According to PBEsol, HgZn2SeTe2 (space group No. 156) has a softest optical mode frequency at q = 0 (negative if unstable) of 24.38 cm⁻¹.
At the SevenNet-0 (machine-learned potential) level, WS3 (space group No. 221) (+1.5% (001) biaxial strain) shows a softest optical mode frequency at q = 0 (negative if unstable) of -189.8 cm⁻¹.